* Ca4SnSb in P4/mmm: DFT-r2SCAN nearest neighbours (Ca–Sn) 3.21 Å, nearest neighbours (Ca–Sb) 3.25 Å
* Sn6AsTe3S2 in C2/m: r²SCAN+rVV10 nearest neighbours (Sn–As) 2.89 Å, nearest neighbours (Sn–S) 2.89 Å, nearest neighbours (Sn–Te) 3.08 Å
* BaCa2Zn6 in P6/mmm: DFT-r2SCAN nearest neighbours (Zn–Zn) 2.48 Å, nearest neighbours (Ca–Zn) 3.28 Å, nearest neighbours (Ba–Zn) 3.35 Å
* EuIn in P4/mmm: DFT-r2SCAN nearest neighbours (Eu–In) 3.41 Å
* Pb3Cu3(PO4)4 in C2/c: r²SCAN+U nearest neighbours (P–O) 1.52 Å, nearest neighbours (Cu–O) 1.92 Å, nearest neighbours (Pb–O) 2.35 Å
* PdBr2 in C2/c: r²SCAN+rVV10 nearest neighbours (Pd–Br) 2.45 Å
* TaNb2Ga2 in P4/mbm: DFT-r2SCAN nearest neighbours (Ga–Ga) 2.45 Å, nearest neighbours (Nb–Ga) 2.61 Å, nearest neighbours (Ta–Ga) 2.72 Å
* RbCoCrF6 in C2/m: r²SCAN+U nearest neighbours (Cr–F) 1.90 Å, nearest neighbours (Co–F) 1.99 Å, nearest neighbours (Rb–F) 2.92 Å
* Y2ZnTiO6 in P21/c: DFT-r2SCAN nearest neighbours (Ti–O) 1.95 Å, nearest neighbours (Zn–O) 2.09 Å, nearest neighbours (Y–O) 2.23 Å
* ScZrNi4Ga2 in P-6m2: DFT-r2SCAN nearest neighbours (Ni–Ga) 2.42 Å, nearest neighbours (Zr–Ni) 2.66 Å, nearest neighbours (Sc–Ni) 2.70 Å
* Y2Pd4CuGa3 in P-4m2: DFT-r2SCAN nearest neighbours (Pd–Ga) 2.47 Å, nearest neighbours (Pd–Cu) 2.56 Å, nearest neighbours (Y–Pd) 3.04 Å
* Sc5MgIn4 in Pmmm: DFT-r2SCAN nearest neighbours (Sc–In) 3.11 Å, nearest neighbours (Sc–Mg) 3.17 Å
* TiNb2Au in P4/mmm: DFT-r2SCAN nearest neighbours (Nb–Nb) 2.76 Å, nearest neighbours (Ti–Au) 2.76 Å
* ScCuSi3 in P2/m: DFT-r2SCAN nearest neighbours (Cu–Si) 2.23 Å, nearest neighbours (Sc–Si) 2.89 Å
* Tl6TeI2Cl2 in C2/m: r²SCAN+rVV10 nearest neighbours (Tl–Cl) 3.04 Å, nearest neighbours (Tl–Te) 3.15 Å, nearest neighbours (Tl–I) 3.29 Å
* Sr2Pt3AuIn4 in P-4m2: DFT-r2SCAN nearest neighbours (Pt–In) 2.63 Å, nearest neighbours (Au–In) 2.72 Å, nearest neighbours (Sr–Pt) 3.45 Å
* TlBa4SbO8 in Cmmm: DFT-r2SCAN nearest neighbours (Sb–O) 1.98 Å, nearest neighbours (Tl–O) 2.14 Å, nearest neighbours (Ba–O) 2.55 Å
* Y2Pd2Ge in C2/c: DFT-r2SCAN nearest neighbours (Pd–Ge) 2.63 Å, nearest neighbours (Y–Pd) 2.88 Å
* La3AsSe6 in Cmc2_1: r²SCAN+rVV10 nearest neighbours (As–Se) 2.42 Å, nearest neighbours (La–Se) 2.95 Å
* ordered SrCu2As1.5P0.5 in P-4m2: DFT-r2SCAN nearest neighbours (Cu–As) 2.44 Å, nearest neighbours (Cu–P) 2.44 Å, nearest neighbours (Sr–As) 3.24 Å
* V3FeRu2 in Cmmm: DFT-r2SCAN nearest neighbours (V–Fe) 2.52 Å, nearest neighbours (V–Ru) 2.55 Å
* Ba2Pd3Ga2 in C2/m: DFT-r2SCAN nearest neighbours (Pd–Ga) 2.51 Å, nearest neighbours (Ba–Pd) 3.27 Å
* SrMgSb2 in P4/nmm: r²SCAN+rVV10 nearest neighbours (Mg–Sb) 2.87 Å, nearest neighbours (Sb–Sb) 3.16 Å, nearest neighbours (Sr–Sb) 3.43 Å
* RbBeAsO4 in Pna2_1: DFT-r2SCAN nearest neighbours (Be–O) 1.62 Å, nearest neighbours (As–O) 1.67 Å, nearest neighbours (Rb–O) 2.87 Å